DFT results

formula & symmetry & case & functional & remark & result & expt. \\
\hline
LaYCu2 & Fm-3m & (110) surface, 12.4 Å film & PBEsol & - & surface energy 1.00 J m⁻² & - \\
(001)-oriented tetragonal LuO$_4$P surface & No. 88 & film thickness 8.2 Å & HLE16 & - & conduction band minimum below the vacuum level 2.82 eV & - \\
cubic O$_2$Pu & No. 225 & - & WC & - & largest local magnetic moment (spin contribution) 3.947 μB & - \\
MAX-phase V2GaC & - & (11-20) slab, 7.3 Å thick & LDA & doubtful: it includes the strain energy of another functional's geometry & surface energy 3.11 J m⁻² & - \\
(110)-oriented tetragonal Al$_4$GaPt surface & No. 141 & film thickness 8.4 Å & r2SCAN+SOC & - & E$_{vac}$ − E$_F$ 4.58 eV & - \\
tetragonal HgNV$_6$Zn & No. 139 & - & r²SCAN & - & density of states N(E) averaged over approximately E$_F$ ± 0.4 eV 0.874 states/eV per atom; E$_{mix}$ (ref. V$_6$Zn$_2$N and V$_6$Hg$_2$N, both P4/mmm) 5.001 meV per atom & - \\
(101)-oriented tetragonal Al$_5$Co$_4$Mn surface & No. 123 & film thickness 11.1 Å & PBEsol & - & E$_{vac}$ − E$_F$ 4.13 eV & - \\
trigonal ordered NaNbSe$_{1.5}$S$_{0.5}$ & No. 156 & V$_\text{Na}$ (q = 0) center (next to 3 S and 3 Se), 32-site supercell & r2SCAN+rVV10 & doubtful & M$_{tot}$ per cell 0.500 μB; largest local magnetic moment (spin contribution) 0.056 μB & - \\
In6TeS2Se3 & Cm & - & rVV10 & - & VRH shear modulus G 12.60 GPa; modulus of elasticity (Hill average) 32.72 GPa; Poisson's ratio (Hill) 0.299 & - \\
monoclinic BaCu$_4$P$_2$ & No. 12 & Se$_\text{P}$ center, 1/10 substitution & r2SCAN+SOC & - & density of states N(E) averaged over approximately E$_F$ ± 0.4 eV 0.315 states/eV per atom & - \\
Cd2Si2P3As & C2 & - & r2SCAN+D3(BJ)-ATM & - & formation energy from the elements -0.26 eV/atom & - \\
Cd3ZnS4 & Pm & Te substituting for S (site 1 of 8), 12.5% Te & B3LYP & - & theoretical largest energy gap near the Fermi level 1.416 eV; theoretical energy separation between the highest filled and lowest empty states 1.416 eV & - \\
tetragonal AlBNb$_4$ & No. 124 & - & PBEsol & - & bulk modulus 192 GPa & - \\
orthorhombic CrIr$_2$Mn$_3$Ti$_6$ & No. 38 & - & PBEsol & - & total magnetic moment per atom 0.13 Bohr magnetons per atom & - \\
(11$\bar{2}$0)-oriented trigonal CoNi$_3$Pd$_4$ surface & No. 156 & film thickness 5.3 Å & PET-OMat-S (machine-learned potential) & - & surface energy 1.68 J m⁻² & - \\
monoclinic ordered Sc$_{0.25}$In$_{0.5}$Al$_{0.25}$N & No. 10 & - & HSE06 & - & theoretical largest energy gap near the Fermi level 2.075 eV; theoretical energy separation between the highest filled and lowest empty states 2.075 eV & - \\
(110)-oriented monoclinic Ge$_4$Ir$_2$Ni surface & No. 12 & film thickness 10.1 Å & PBEsol+DMFT & - & max. long-lived d moment (PM state) 0.052 μB; largest unscreened (instantaneous) d-shell local moment 1.000 μB; quasiparticle mass enhancement 1/Z 1.044 & - \\
orthorhombic Al$_2$Ga$_3$InP$_6$ & No. 21 & Ga$_\text{i}$ (q = 0) center, 24-atom cell, chemical potentials of the pure elements & r²SCAN & - & E$_f$ 4.11 eV & - \\
hexagonal GaN & No. 187 & - & r2SCAN+rVV10 & - & bulk modulus 103 GPa & GaN (4-coordinated): bulk modulus 189 GPa \\
Ta3VB4 & Cm & - & PET-MAD-S 1.6 (machine-learned potential) & - & VRH shear modulus G 204.3 GPa; modulus of elasticity (Hill average) 482.0 GPa; maximum zone-centre vibrational frequency of the computational cell 679.6 cm^-1; E$_{mix}$ (ref. TaB and VB, both Cmcm) 30.16 meV per atom; Poisson's ratio (Hill) 0.180; speed of sound (longitudinal, polycrystalline) 6.517 km/s & - \\
A15 Cr3Rh & Pm-3n & - & AM05 & - & density of states N(E) averaged over approximately E$_F$ ± 0.4 eV 1.421 states/eV per atom & - \\
(001)-oriented orthorhombic Rh$_2$Ta surface & No. 63 & film thickness 5.8 Å & HISS & - & density of states N(E) averaged over approximately E$_F$ ± 0.2 eV 0.520 states/eV per atom & - \\
tetragonal HfSb$_2$ScTi$_2$ & No. 107 & Mo$_\text{Ti}$ center, 1/10 substitution & PBEsol & - & density of states N(E) averaged over approximately E$_F$ ± 0.4 eV 0.762 states/eV per atom & - \\
(001)-oriented cubic Mn surface & No. 223 & film thickness 11.5 Å & PBEsol & doubtful & surface energy 3.16 J m⁻² & - \\